{"formula": "orthorhombic ordered In₀.₅Ga₀.₅As₀.₅P₀.₂₅Sb₀.₂₅", "sg": "Cmm2", "xc": "r²SCAN", "average distance between As and its 4 nearest neighbours [Å]": 2.569}
{"formula": "monoclinic ZnGa₂SiAsP₃", "sg": "Cm", "xc": "HSE06", "average distance between As and its 4 nearest neighbours [Å]": 2.420, "average distance between P and its 4 nearest neighbours [Å]": 2.348}
{"formula": "monoclinic In₂Ga₂PSbAsN", "sg": "Pm", "xc": "r²SCAN", "average distance between As and its 4 nearest neighbours [Å]": 2.528, "average distance between N and its 4 nearest neighbours [Å]": 2.156}
{"formula": "monoclinic CdIn₂SiAs₃P", "sg": "Cm", "xc": "HSE06", "average distance between As and its 4 nearest neighbours [Å]": 2.574, "average distance between P and its 4 nearest neighbours [Å]": 2.498}